{"compound": "AlN", "system": "manganese-for-aluminum substitution (MnAl), charge 0, spin 2, about C3v symmetry, nucleus: Al with 4 N at 1.89 to 1.90 Å, 4.35 Å from the atom with the most spin, mean of 3 alike", "method": "PBEsol on HSE06 geometries", "remark": "the isotropic part lacks core polarization", "²⁷Al isotropic hyperfine coupling constant [MHz]": 0.04, "axial part b of the aluminum-27 hyperfine interaction (A∥ = A_iso + 2b) [MHz]": 0.24}